Computed values

At the PBE+SOC level, a freestanding sheet of silicon disulfide (on the lattice of GeS2) shows a valence band maximum below the vacuum level of 5.8 eV.
According to GGA-PBEsol, potassium hexafluoroarsenate [R-3, #148] has a lowest zone-center optical phonon frequency (negative if imaginary) of 48.23 1/cm, a mean high-frequency relative permittivity of 2.022, a directionally averaged long-wavelength refractive index of 1.422 and a refractive index difference n_e − n_o of 0.014.
According to RPBE, hexagonal tungsten(VI) oxide [P6/mmm, #191] (+3% uniaxial strain along [1-100], other dimensions held) has a m_e* of 0.25 m₀. Experimentally, unstrained WO3 (P21/c) has an electron mass of 0.9 m_e (298 K, approximate value).
According to GGA-PBEsol, InN6Sc5 [C2/m, #12] (+3% biaxial strain in the (001) plane) (remark: doubtful) has an energy difference ΔE with respect to the unstrained lattice of 23.97 meV/atom.